Simulation summary

| Formula | System | Theory | Remark | Morse estimate of the anharmonic vibrational wave number [cm-1] |
|---|---|---|---|---|
| β-Si₃N₄(0001) with surface densities of 6.0 nm⁻² for NH₂ and 6.0 nm⁻² for NH | band of the N-H stretch of hydrogen-bonded NH bonded to Hf and Si (one mode per cell) at the reacting site after the step N-H* + HfCp(NMe2)3 → N-Hf(C5H5)(NMe2)2* + HNMe2, computational cell 1.5 nm² in area | r²SCAN+rVV10 | such values missed their lab check in r2SCAN+rVV10; the product may have lower forms; rough for a hydrogen-bonded group | 3164 |
| α-cristobalite SiO2(101) with 4.9 single silanols per nm² | band of the O-H stretch of weakly hydrogen-bonded OH bonded to Si (2 modes per cell) at the reacting site before the step O-H* + SiMe2(NMe2)2 → O-SiMe2(NMe2)* + HNMe2, 1.6 nm² cell | r²SCAN+rVV10 | such values missed their lab check in r2SCAN+rVV10; rough for a hydrogen-bonded group | 3499 |